Calculated properties

We ran CCSD(T)//ωB97X-D3(BJ) on the gas-phase dissociative ionization e⁻ + MoCpF2 → MoCpF⁺ + F + 2 e⁻ (remark: not checked against measurements; a ground state's spin is unsure) and found that its thermodynamic threshold (T = 0 K) is 11.44 eV.

We ran CCSD(T)//ωB97X-D3(BJ) on the dipolar dissociation (DD) channel e + ZrCl₃(NSi₂H₆) → Cl⁻ + [ZrCl₂(NSi₂H₆)]⁺ + e (gas phase, rearranged cation) (remark: not checked against measurements) and found that its thermodynamic threshold (T = 0 K) is 7.90 eV.

We ran r²SCAN-D4//ωB97X-D3(BJ) on the gas-phase ion-pair formation e⁻ + SeH(NHtBu) → Se(NHtBu)⁺ + H⁻ + e⁻ (remark: not checked against measurements) and found that its thermodynamic threshold (T = 0 K) is 9.70 eV.

When the gas-phase dissociative electron attachment e⁻ + SeCl(OSiMe3) → Se(OSiMe3) + Cl⁻ is calculated with CCSD(T)//ωB97X-D3(BJ) (remark: not checked against measurements), the thermodynamic threshold (T = 0 K) is -0.90 eV.

When the gas-phase dissociative ionization e⁻ + LaCl2(OEt) → LaCl(OEt) + Cl⁺ + 2 e⁻ is calculated with B2GP-PLYP-D3(BJ)//ωB97X-D3(BJ) (remark: not checked against measurements), the thermodynamic threshold (T = 0 K) is 18.13 eV.

We ran CCSD(T)//ωB97X-D3(BJ) on the gas-phase ion-pair formation e⁻ + AsMe2(tBu) → AsMe2⁻ + tBu⁺ + e⁻ (remark: not checked against measurements) and found that its thermodynamic threshold (T = 0 K) is 8.62 eV.

We ran ωB97M-V//ωB97X-D3(BJ) on the gas-phase dissociative ionization e⁻ + CoCp(C2Me2) → Co(C2Me2)⁺ + Cp + 2 e⁻ (C2Me2: 2-butyne) (remark: not checked against measurements; a ground state's spin is unsure) and found that its thermodynamic threshold (T = 0 K) is 9.71 eV.

We ran B2GP-PLYP-D3(BJ)//ωB97X-D3(BJ) on the gas-phase dissociative ionization e⁻ + Co(NH2)(cod) → Co(cod)⁺ + NH2 + 2 e⁻ (cod: 1,5-cyclooctadiene) (remark: not checked against measurements; spin-contaminated) and found that its thermodynamic threshold (T = 0 K) is 7.88 eV.

When the gas-phase dissociative electron attachment e⁻ + Ni(MeCp)F → NiF⁻ + MeCp is calculated with CCSD(T)//ωB97X-D3(BJ) (remark: not checked against measurements; a ground state's spin is unsure; an electronic state is unsure), the thermodynamic threshold (T = 0 K) is 2.58 eV.

When the gas-phase dissociative ionization e⁻ + SbCl2(OtBu) → SbCl(OtBu) + Cl⁺ + 2 e⁻ is calculated with CCSD(T)//ωB97X-D3(BJ) (remark: not checked against measurements), the thermodynamic threshold (T = 0 K) is 16.41 eV.

We ran B2GP-PLYP-D3(BJ)//ωB97X-D3(BJ) on the gas-phase dissociative ionization e⁻ + Zr(NH2)2(NMe2)2 → Zr(NH2)2(NMe2) + NMe2⁺ (rearranged) + 2 e⁻ (remark: not checked against measurements) and found that its thermodynamic threshold (T = 0 K) is 9.55 eV.

When the gas-phase dissociative ionization e⁻ + LaCl2(NEt2) → LaCl2 + NEt2⁺ (rearranged) + 2 e⁻ is calculated with PBE0-D3(BJ)//ωB97X-D3(BJ) (remark: not checked against measurements), the thermodynamic threshold (T = 0 K) is 8.77 eV.

When the loss of F⁻ from IrF(CO)₃ on gas-phase electron attachment to leave neutral Ir(CO)₃ is calculated with CCSD(T)//ωB97X-D3(BJ) (remark: not checked against measurements), the thermodynamic threshold (T = 0 K) is 1.38 eV.

When the gas-phase dissociative ionization e⁻ + W(vtms)(CO)4 → W(vtms)(CO)3 + CO⁺ + 2 e⁻ (vtms: vinyltrimethylsilane) is calculated with B2GP-PLYP-D3(BJ)//ωB97X-D3(BJ) (remark: not checked against measurements), the thermodynamic threshold (T = 0 K) is 15.60 eV.

When the gas-phase dissociative ionization e⁻ + Te(tBu)Cl → TeCl + tBu⁺ + 2 e⁻ is calculated with ωB97M-V//ωB97X-D3(BJ) (remark: not checked against measurements), the thermodynamic threshold (T = 0 K) is 8.66 eV.

When the gas-phase dissociative electron attachment e⁻ + SeMe(NEt2) → Se(NEt2) + CH3⁻ is calculated with r²SCAN-D4//ωB97X-D3(BJ) (remark: not checked against measurements), the thermodynamic threshold (T = 0 K) is 2.07 eV.